zirconium nitride (ZrN) [No. 225], freestanding 1.72 nm thick membrane with (111) surface orientation, made, 13 atomic layers, symmetric Zr termination by RPBE on rescaled r2SCAN geometries (remark: not checked against measurements) => E − E_bulk per atom (0 K, μ of excess atoms set to that of metallic Zr) 0.142 eV per atom, surface energy per nominal area at 0 K (excess atoms referenced to Zr metal) 1.61 J/m^2
Si₃N₄ (amorphous, rearranged, with NH₂ and NH), one impact of a neutral 15 eV Ar atom, incident along the normal, on a line that passes 1.12 Å from N 4.2 Å below the top and 0.41 Å from Si 5.2 Å below the top, slab at 0 K, at the moment of the greatest force on the projectile by r2SCAN+rVV10 on r2SCAN geometries (remark: not checked against measurements; one trajectory, not a mean; a learned potential made the glass) => E_pot − E_pot(slab at rest, projectile at ∞) 5.28 eV